DFT results

Formula & Space group & System & lab value & Method & Result \\
\hline
orthorhombic ScGa2AlN4 & Cmmm, No. 65 & Fe_{Ga} center, 1 in 8 & - & r²SCAN & lattice constant a 6.024 Å; unit-cell edge length b 8.466 Å; unit cell dimension c 3.020 Å; mean dopant-site bond length (CN = 6) 2.145 Å; lattice volume change on a per-atom basis 0.182 % \\
Ga8PAs7 & P2 & Cd substituting for Ga (site 3 of 4), 1 in 16 & - & r²SCAN & lattice constant a 7.998 Å; unit-cell edge length b 5.657 Å; unit cell dimension c 8.965 Å; mean dopant-site bond length (CN = 4) 2.572 Å; lattice volume change on a per-atom basis 1.226 % \\
Ta4AlC3 MAX phase & - & - & a = 3.087, c = 23.7 Å (β (413 MAX phase)) & r²SCAN & lattice constant a 3.124 Å; unit cell dimension c 24.19 Å \\
tetragonal MgCd6ZnSe8 & P-42m, No. 111 & - & - & r²SCAN & lattice constant a 6.049 Å; unit cell dimension c 12.10 Å \\
Ca2TaPt3Ge4 & C222 & Al substituting for Ge (site 3 of 3), 1 in 12 & - & r²SCAN & lattice constant a 5.884 Å; unit-cell edge length b 5.888 Å; unit cell dimension c 11.04 Å; mean dopant-site bond length (CN = 5) 2.600 Å; lattice volume change on a per-atom basis 0.262 % \\
In3GaAl3N7 & Cm & - & - & HSE & lattice constant a 14.36 Å; unit-cell edge length b 3.278 Å; unit cell dimension c 8.028 Å \\
rhombohedral Y3In3ZrTe8 & R-3m, No. 166 & La_{Y} center, 1 in 6 & - & r²SCAN & lattice constant a 8.734 Å; unit cell dimension c 24.13 Å; mean dopant-site bond length (CN = 6) 3.187 Å; lattice volume change on a per-atom basis 1.371 % \\
monoclinic FeCo11 & C2, No. 5 & - & - & r²SCAN & lattice constant a 7.402 Å; unit-cell edge length b 4.273 Å; unit cell dimension c 8.483 Å \\
InAl3P4 & Pm & Si substituting for Al (site 2 of 3), 1 in 12 & - & r²SCAN & lattice constant a 6.441 Å; unit-cell edge length b 3.927 Å; unit cell dimension c 6.833 Å; mean dopant-site bond length (CN = 4) 2.293 Å; lattice volume change on a per-atom basis -0.617 % \\
ScPdIn2 & - & (001) film, about 11 Å thick (on the ordered crystal's own axes) & - & GGA-PBEsol & lattice constant a 4.340 Å; unit-cell edge length b 10.20 Å; ⟨d_NN⟩ 2.780 Å; thickness between the outermost atoms 9.935 Å \\
trigonal RuNi2Al3 & P-3m1, No. 164 & - & - & r²SCAN & lattice constant a 4.106 Å; unit cell dimension c 5.052 Å \\
EuAg2Si2 & Fmmm & - & - & GGA-PBEsol & lattice constant a 5.948 Å; unit-cell edge length b 5.958 Å; unit cell dimension c 10.50 Å; crystallographic density D_x 7.563 g/cc; ⟨d_NN⟩ 2.588 Å; mean Eu–neighbor distance (16 nearest neighbors) 3.279 Å \\
monoclinic Ti3SiO8 & P2/m, No. 10 & Al_{Si} center, 1 in 4 & - & r²SCAN & lattice constant a 4.502 Å; unit-cell edge length b 2.895 Å; unit cell dimension c 9.055 Å; mean dopant-site bond length (CN = 6) 1.926 Å; lattice volume change on a per-atom basis 0.908 % \\
Ag2TlBiCl6 & R3 & - & - & r²SCAN & lattice constant a 7.156 Å; unit cell dimension c 19.18 Å \\
Mo2RhNi & Pmmm & - & - & r²SCAN & lattice constant a 2.684 Å; unit-cell edge length b 3.865 Å; unit cell dimension c 5.300 Å \\
NaTbSe2 & R-3m & - & a = 4.142, c = 20.8 Å (α-NaFeO2 type, hexagonal axes) & GGA-PBEsol & lattice constant a 4.108 Å; unit cell dimension c 20.62 Å; crystallographic density D_x 5.619 g/cc; ⟨d_NN⟩ 2.892 Å; separation of the closest pair of atoms 2.853 Å \\